Simulation summary

compound & symmetry & case & functional & valence band maximum below the vacuum level [eV] \\
\hline
Mg1 Mn2 O4 & Cm & (11$\bar{1}$) surface, terminated by a half-occupied layer of Mg, with Mn$_2$O$_4$ beneath, from the bulk band edges & r²SCAN+U & 4.7 \\
C6 Cs2 N9 Na1 & P6$_3$/m & (21$\bar{3}$0) surface, terminated by a half-occupied layer of N, with C, CN (out of CN$_2$), N, NaN$_{0.5}$ (out of NaN), N, C, CN (out of CN$_2$), Cs, 1.5 N (out of 2 N) and C beneath, from the bulk band edges & HSE06 hybrid DFT & 7.1 \\
O10 P2 Sr1 V2 & Fdd2 & (010) surface, V-terminated, with 2 O beneath, from the bulk band edges & r²SCAN+U & 7.7 \\
Ag1 Ga1 S1 Te1 & I2$_1$2$_1$2$_1$ & (101) surface, Te-terminated, with Ga beneath, from the bulk band edges & HSE06 hybrid DFT & 5.8 \\
O4 Pb1 Sr2 & Pbam & (010) surface, O-terminated, with Sr beneath, from the bulk band edges & HSE06 hybrid DFT & 5.1 \\
Hg1 K1 S3 Sb1 & C2/c & (111) surface, S-terminated, with Hg beneath, from the bulk band edges & r²SCAN+rVV10 & 4.9 \\
PtAuF6 & P-1 & (100) surface, ending in half a plane of AuF2 over F, from the bulk band edges & r2SCAN meta-GGA & 8.3 \\
CoSn(BO3)2 & R-3 & (01-12) surface, ending in half a plane of B2O2 over 2 O, from the bulk band edges & r²SCAN+U & 7.8 \\
Ca1 O3 Se1 & P2$_1$/c & (10$\bar{1}$) surface, O-terminated, with O and CaO beneath, from the bulk band edges & HSE06 hybrid DFT & 7.5 \\
O11 Sr1 Ta4 & P6$_3$22 & (11$\bar{2}$0) surface, terminated by 2 O, with a half-occupied layer of O, 2 Ta, TaO$_2$ and 2 O beneath, from the bulk band edges & r2SCAN meta-GGA & 8.1 \\
Cu1 In1 O3 S1 Sr2 & P4/nmm & (102) surface, O-terminated, with In, SrO and Cu beneath, from the bulk band edges & r2SCAN meta-GGA & 3.4 \\
InCrO4F & C2/m & (001) surface, ending in O over Cr, from the bulk band edges & r2SCAN meta-GGA & 9.0 \\